Simulation summary

orthorhombic CsMoF4 (Immm, no. 71) by r²SCAN → heat of formation -2.82 eV per atom
orthorhombic Na3NiO4 (Pmn21, no. 31) by r²SCAN → volume 12.4 A^3/atom